Computed values

At the r²SCAN level, H at an interstitial site in amorphous In-Al oxide (In:Al = 2:1 at. ratio) (q = -1, O–H group with O–In = 2.20, 2.20, 2.25 Å and H···O = 1.52 Å to the next O) (remark: a learned potential made the glass; this method's wavenumbers just missed their lab check) shows a harmonic ν(O-H) of 2432 cm-1, a d(O–H) of 1.033 Å and a Bader charge of H of 0.62 e.

According to PW6B95-D3(BJ) on a saddle from the learned potential OrbMol-v2, the gas-phase oxidative addition Ru(tmm)(CO)2 + Cl2 → Ru(tmm)Cl2(CO)2 (tmm: trimethylenemethane) (remark: not checked against measurements; DFT didn't confirm this saddle) has a relative electronic energy ΔE of the singlet TS (separated reactants as zero) of 5.6 kJ/mol.